{"compound": "interstitial Ca in a-SiCN:H with 21 at.% H", "system": "charge 0, mean over cells", "method": "DFT-r2SCAN", "remark": "the glass is a bond-switching model", "Bader charge of Ca (at the transition state of migration) [e]": 1.45, "net spin moment (at the transition state of migration) [μB]": 0.0, "distance from Ca to its nearest atom (at the transition state of migration) [Å]": 2.00, "strain energy of the glass (at the transition state of migration) [eV]": 2.10}
{"compound": "bilayer of SnSSe (S-Sn-Se from the bottom) on SnSSe (Se-Sn-S from the bottom) in AcB CbA stacking", "system": "sites lettered from the bottom, anions in capitals", "method": "optB86b-vdW", "remark": "not checked against measurements", "valence band maximum relative to the vacuum above [eV]": -6.130, "conduction band minimum relative to the vacuum above [eV]": -5.464}
{"compound": "hydroxylated wurtzite ZnO(0001), with 5.6 bridging OH per nm²", "system": "C atom (in C5H15N2Sn; bonded to 3 H and Sn) of the adsorbed product of the step O-H* + SnMe(NMe2)3 → O-SnMe(NMe2)2* + HNMe2, coverage 0.92 per nm²", "method": "r2SCAN+rVV10", "remark": "the slab has an unscreened polarization field; the product may have lower forms", "bond length C-H [Å]": 1.09, "bond length C-Sn [Å]": 2.18, "height above the adsorbate-free surface's top heavy atom [Å]": 1.8}
{"compound": "o-hafnium oxide", "space_group": "Pca2_1", "system": "pair made of a silicon substitutional on hafnium and a silicon substitutional on hafnium, charge -1, spin 1/2, about C1 symmetry, nucleus: O with 3 Hf at 2.05 to 2.19 Å, 2.74 Å from the atom with the most spin", "method": "DFT-HSE06", "remark": "this charge is never the stable one; the electron may be partly the host's own", "isotropic ¹⁷O hyperfine coupling a [MHz]": -19.6, "axial ¹⁷O hyperfine coupling b (A∥ = a + 2b) [MHz]": -3.25, "quadrupole coupling eQVzz/h of ¹⁷O [MHz]": 1.90, "field-gradient asymmetry η": 0.78, "net spin on the atom (in its Voronoi cell) [electrons]": 0.033, "net s spin on the atom (in its PAW sphere) [electrons]": 0.002}
{"compound": "Si", "space_group": "Fd-3m", "system": "Ni on Si's site at the perfect 60° dislocation, Burgers vector 1/2⟨110⟩, line along ⟨110⟩, glide plane (111), core structure: glide set, with a 5/7 ring and its core atoms paired along the line, one defect per 15.4 Å of line", "method": "DFT-r2SCAN", "remark": "this method missed its lab check", "binding energy to the dislocation (positive if they attract, Fermi level 0.21 eV above the valence band) [eV]": 1.94, "binding energy to the dislocation (positive if they attract, Fermi level 0.34 eV above the valence band) [eV]": 1.94}
{"compound": "bare Re(0001) substrate", "system": "ordered monolayer of the amine C6H7N (R-NH2 → RNH2*, R = phenyl), 3.81 molecules per nm², 2 per cell", "method": "rev-vdW-DF2", "remark": "this kind of calculation missed its lab check; such changes were mostly too negative; not every molecule is bonded to the surface; a ring has leant over, and binds through its carbons", "change in work function on coating [eV]": -2.06}
{"compound": "EtSH adsorbed on Ge(100)-(2×1), with one SH and one H on each dimer, and every SH on the same side of the row", "system": "coverage 0.78 per nm², intact", "method": "r2SCAN+rVV10", "shortest nonbonded distance from adsorbate S to surface H [Å]": 2.80}
{"compound": "monoclinic zirconia", "system": "cobalt substitutional on zirconium, charge -1, spin 2, about C1 symmetry, nucleus: Zr with 7 O at 2.05 to 2.29 Å, 3.82 Å from the atom with the most spin", "method": "DD-PBE0 on HSE06 geometries", "remark": "hardly checked against measurements for such a metal; the isotropic part is numerically unsure by about 3 MHz; the isotropic part lacks core polarization", "isotropic ⁹¹Zr hyperfine coupling a [MHz]": -5.43}
{"compound": "cobalt disilicide", "space_group": "Fm-3m", "system": "randomly placed Cl atoms on Co sites, 12.1 per 100 lattice sites, or 36% of the Co sites", "method": "LDA on PBEsol geometries", "remark": "the lattice partly rebuilt itself on relaxing; a cell changed shape, which a film might not allow; not fully relaxed", "density of states at the Fermi level [states/(eV atom)]": 0.27}
{"compound": "ZrHF3* → ZrF3* + H* step on Al-terminated D0₂₃-ZrAl3(110)", "method": "optB88-vdW//rev-vdW-DF2", "remark": "this method puts whole depositions too far uphill", "reaction energy (each species adsorbed separately) [eV]": 0.58}
{"compound": "a-InGaO (In:Ga = 1:1)", "system": "In atom (bonded to 5 O; 3.74 Å from the defect) at an O vacancy (charge +2; the missing O was bonded to 2 In and 1 Ga; nearest metals In at 2.3 Å, In at 2.4 Å, Ga at 3.3 Å, In at 3.4 Å and In at 3.6 Å)", "method": "HSE06 on r2SCAN geometries", "remark": "such values missed their lab check, which had only other elements; a learned potential made the glass", "quadrupole coupling C_Q of ¹¹⁵In [MHz]": 140}
{"compound": "β-ZrF4(100)", "system": "ligand transfer F* + CH3COOH → CH3COO* + HF, which hands CH3COO to a top Zr atom (originally bonded to 6 F), 1.54 nm² cell", "method": "r2SCAN+rVV10", "remark": "this method missed its lab check on barriers; a lower path may exist", "activation barrier (from the adsorbed state) [eV]": 1.10, "transition-state energy (relative to the separated reactants) [eV]": -0.66, "reverse barrier (from the adsorbed products) [eV]": 0.21}
{"compound": "bare (110) facet of GaSb", "system": "etch step (*Sb)2GaF → the surface without it + GaF(g) (GaF leaving; once the site has reacted with 1 HF), 1.58 nm² cell", "method": "RPBE//r2SCAN+rVV10", "remark": "not checked against measurements; a lower path may exist; it's only for a move to another site; the saddle may be that of another motion", "activation barrier [eV]": 1.46, "reverse barrier (from the adsorbed products) [eV]": 1.18, "overall barrier (largest rise from any state to a later one, desorption included) [eV]": 1.46}
{"compound": "gallium nitride", "system": "pair made of an iron substitutional on gallium and a calcium substitutional on gallium, charge +1, spin 5/2, about Cs symmetry, nucleus: Ga with 4 N at 1.92 to 1.97 Å, 5.29 Å from the atom with the most spin", "method": "r2SCAN on HSE06 geometries", "remark": "the ground state is unsure", "quadrupole coupling eQVzz/h of ⁶⁹Ga [MHz]": 18.1, "net spin on the atom (in its Voronoi cell) [electrons]": -0.006}
{"compound": "gaseous AsH2(OtBu)", "system": "name: (tert-butoxy)arsine", "method": "G0W0@ωB97X-D3(BJ)//ωB97X-D3(BJ)", "remark": "not checked against measurements", "binding energy of occupied level 14 (counted from the highest, with levels of like energy grouped) [eV]": 20.5, "binding energy of occupied level 15 (counted from the highest, with levels of like energy grouped) [eV]": 22.5, "binding energy of occupied level 16 (counted from the highest, with levels of like energy grouped) [eV]": 25.1, "binding energy of occupied level 17 (counted from the highest, with levels of like energy grouped) [eV]": 30.6}
{"compound": "magnesium oxide", "system": "nickel substitutional on magnesium, net spin 1 μB at charge +1 and 2 μB at charge 0", "method": "DD-r2SCAN", "mass-weighted displacement ΔQ between the charge states (+1/0) [amu^½ Å]": 1.59, "largest displacement of an atom between the charge states (+1/0) [Å]": 0.17}
{"compound": "CH2C(CH)NH2* → CH2C(CH)NH* + H*, Al/Cu-terminated θ-CuAl2(101)", "method": "harmonic transition-state theory on optB88-vdW//rev-vdW-DF2", "remark": "the same calculation in rev-vdW-DF2 missed its lab check on barriers; the surface itself rearranges", "log10 of the forward rate constant in s⁻¹ (200 °C)": 0.2, "log10 of the forward rate constant in s⁻¹ (300 °C)": 2.3, "log10 of the forward rate constant in s⁻¹ (400 °C)": 3.8}
{"compound": "adsorbate-free (0001) surface of the α polymorph of Al2O3", "system": "band of the Si-O stretch of O bonded to three Al and Si (mixed with the symmetric Al-O stretch of O bonded to three Al and Si; one mode per cell) at the reacting site after the step SiMe3Cl → SiMe3* + Cl*, 1.4 nm² cell", "method": "rev-vdW-DF2", "remark": "other bonds also changed, which the equation doesn't show; the product may have lower forms", "mean length of the stretching bonds [Å]": 1.745}
{"compound": "free-standing (001) slab of polar orthorhombic (Pca21) Hf0.5Zr0.5O2 with 8 cation layers", "system": "polar axis c, Hf and Zr in alternate planes, bare, faces named by its polarization as cut", "method": "LDA on r2SCAN+rVV10 geometries", "remark": "not checked against measurements; the film left that phase as it relaxed, and what it became depends on the search", "excess energy per surface area (mean of both faces, relative to the crystal) [J/m²]": 1.721, "energy relative to the bulk monoclinic (P21/c) phase [meV per cation]": 398.9, "vacuum level at the polarization's positive face minus that at its negative face [eV]": 0.00}
{"compound": "uncovered monoclinic WO3(001)", "system": "reaction H2 → H* + H* (dissociative adsorption), 1.08 nm² cell", "method": "ωB97M-V//r2SCAN+rVV10", "remark": "r2SCAN+rVV10 missed its lab check on barriers", "activation barrier (from the adsorbed state) [eV]": 1.25, "transition-state energy (relative to the separated reactants) [eV]": 1.06, "reverse barrier [eV]": 0.15, "overall barrier (largest rise from any state to a later one) [eV]": 1.25}
{"compound": "amorphous phase of In-Ga-Zn-O with 1:2:1 cation stoichiometry", "system": "Ga atom (bonded to 4 O at 1.84 to 1.91 Å) (the lower in coupling of 2 such), defect-free, quenched sample 6", "method": "HSE06 on r2SCAN geometries", "remark": "such values missed their lab check; a learned potential made the glass", "quadrupole coupling C_Q of ⁷¹Ga [MHz]": 24.9}
{"compound": "Al on Mo's site beside a vacancy of S in free-standing monolayer 2H-MoS2", "method": "DFT-HSE06", "remark": "such sites, shapes and spins missed their lab check", "distance from the Al atom to its nearest neighbour, S (charge -1) [Å]": 2.29, "Bader charge of the Al atom (charge -1) [e]": 2.35, "net spin moment (charge -2) [μB]": 1, "distance from the Al atom to its nearest neighbour, S (charge -2) [Å]": 2.29, "Bader charge of the Al atom (charge -2) [e]": 2.35}
{"compound": "rutile tin dioxide", "space_group": "P4_2/mnm", "system": "mercury substitutional on tin, charge +1, spin 1/2, about C2h symmetry, nucleus: Sn with 6 O at 2.05 to 2.11 Å, 3.65 Å from the atom with the most spin, mean of 4 alike", "method": "DFT-HSE06", "net spin on the atom (in its Voronoi cell) [electrons]": 0.000, "net d spin on the atom (in its PAW sphere) [electrons]": 0.001}
{"compound": "ruthenium dioxide", "space_group": "P4_2/mnm", "system": "F trapped at a vacancy of O, F next to 3 Ru and 1 O, including the vacancy's formation, F taken from HF with release of H2, removed O referred to the pure element", "method": "r2SCAN+rVV10 on rescaled r2SCAN geometries", "remark": "not checked against measurements; run without spin, though r2SCAN would give the crystal moments", "solution energy (without zero-point energy) [eV]": 2.12, "solution energy (with zero-point energy from r2SCAN) [eV]": 2.08}
{"compound": "gaseous Co(O2CH)2", "system": "name: bis(formato)cobalt", "method": "binary-encounter-Bethe (BEB) theory on G0W0 levels//ωB97X-D3(BJ)", "remark": "not checked against measurements", "peak total electron-impact ionization cross section [Å²]": 13.1, "electron energy at the peak of the ionization cross section [eV]": 102}
{"compound": "a free-standing (111) film of 4 cation layers cut from brookite (Pbca) TiO2", "system": "indexed on a 9.2 × 5.4 × 5.1 Å cell, with 7 H2O taken up on each face per 74 Å² cell", "method": "PBEsol on r2SCAN+rVV10 geometries", "remark": "not checked against measurements; some molecules are loosely bound and turn easily; sensitive to the arrangement of H", "magnitude of the difference between its faces' vacuum levels [eV]": 0.02}
{"compound": "In-site-doped InSb (F-43m) with 9.0×10²⁰ Sn atoms per cm³ (6.25% of that sublattice)", "system": "periodic array of neutral dopants, at the undoped r2SCAN+rVV10 lattice, no spin-orbit coupling", "method": "HSE06 on r2SCAN geometries", "remark": "this method missed its lab check", "calculated change in the band gap on doping (between the host-like band edges) [eV]": -0.140}
{"compound": "gas-phase reaction NbH3Cl2 + H2 → NbH4Cl + HCl", "method": "collision-limit rate theory on ωB97M-V//ωB97X-D3(BJ)", "remark": "this method missed its lab check on rates; no saddle was found, and the real rate may be far lower", "log10 of an upper bound on the rate constant in cm³ molecule⁻¹ s⁻¹ (100 °C, high-pressure limit)": -35.0, "log10 of an upper bound on the rate constant in cm³ molecule⁻¹ s⁻¹ (200 °C, high-pressure limit)": -29.1, "log10 of an upper bound on the rate constant in cm³ molecule⁻¹ s⁻¹ (300 °C, high-pressure limit)": -25.4, "log10 of an upper bound on the rate constant in cm³ molecule⁻¹ s⁻¹ (400 °C, high-pressure limit)": -22.7}
{"compound": "V at the Σ11 (113)[1-10] symmetric tilt grain boundary in fcc Cu", "system": "one solute atom per 0.85 nm²", "method": "RPBE", "remark": "only its sign in r2SCAN was checked against measurements", "Rice-Wang change in the work of separation per solute atom (negative if embrittling) (solute left where the cleavage finds it) [eV]": 0.54}
{"compound": "Al7GaN8", "space_group": "Cm", "system": "palladium substitutional on gallium, an ordered alloy", "method": "DD-RSH-CAM", "distance from the Pd atom to its nearest neighbour, N (charge +2) [Å]": 1.94, "displacement of the Pd atom from the lattice site (charge +2) [Å]": 0.09, "distance from the Pd atom to its nearest neighbour, N (charge +1) [Å]": 1.97, "displacement of the Pd atom from the lattice site (charge +1) [Å]": 0.06, "distance from the Pd atom to its nearest neighbour, N (charge 0) [Å]": 2.07, "displacement of the Pd atom from the lattice site (charge 0) [Å]": 0.01}
{"compound": "clean TiN(100) slab", "system": "C atom (in C6H18N3Sn; bonded to 3 H and N; one of 6 alike) of the adsorbed product of the step Sn(NMe2)4 → Sn(NMe2)3* + NMe2*, coverage 0.86 per nm²", "method": "PBEsol ΔSCF on r2SCAN+rVV10 geometries", "remark": "its lab check passed, but had no case like this; the product may have lower forms; the hole is probably overscreened in this small cell", "core-level C 1s binding energy (from the Fermi level, calibrated to one measured line) [eV]": 286.15}
{"compound": "H interstitial defect in the vicinity of the orthorhombic Hf0.5Zr0.5O2(100)/a-Al2O3 interface", "system": "0.9 Å into the orthorhombic Hf0.5Zr0.5O2 from interface 2, bonded to 1 O at charge +1, bonded to 1 Al + 1 Hf + 1 Zr at charge -1", "method": "DFT-HSE06", "remark": "one site in one model; the H stays a proton, with its electrons on the stack's own atoms", "net spin moment (charge state 0) [μB]": 1, "length of the H atom's shortest bond, to O (charge state 0) [Å]": 1.007, "intrinsic atomic orbital (IAO) charge of the H atom (charge state 0) [e]": 0.28, "largest Hirshfeld spin of one atom, on Zr (charge state 0) [μB]": 0.30}